{"formula": "Ti2NbN3", "sg": "Immm", "xc": "PET-OMat-S (machine-learned potential)", "G_VRH [GPa]": 139.3, "Young's modulus (Voigt–Reuss–Hill average) [GPa]": 358.5, "ν_VRH": 0.286, "longitudinal wave speed c_L in a polycrystal [km/s]": 8.585, "transverse acoustic velocity v_T in polycrystalline form [km/s]": 4.697, "elastic Debye temperature θ_D [K]": 721.2}
{"formula": "BaSrF2", "sg": "R-3m", "xc": "LDA", "G_VRH [GPa]": 17.88, "Young's modulus (Voigt–Reuss–Hill average) [GPa]": 48.00, "C11 [GPa]": 80.69, "C12 [GPa]": 40.14, "C13 [GPa]": 34.37, "C33 [GPa]": 77.32}
{"formula": "Ca2Y4SO7", "sg": "R3m", "xc": "PBEsol", "G_VRH [GPa]": 36.09, "Young's modulus (Voigt–Reuss–Hill average) [GPa]": 96.98, "C11 [GPa]": 167.5, "C12 [GPa]": 87.39, "C13 [GPa]": 60.11}
{"formula": "BaSr3Cd4In4", "sg": "Pm", "xc": "PET-OMat-S (machine-learned potential)", "G_VRH [GPa]": 15.84, "Young's modulus (Voigt–Reuss–Hill average) [GPa]": 40.68, "ν_VRH": 0.284, "longitudinal wave speed c_L in a polycrystal [km/s]": 3.001, "transverse acoustic velocity v_T in polycrystalline form [km/s]": 1.648, "elastic Debye temperature θ_D [K]": 174.0}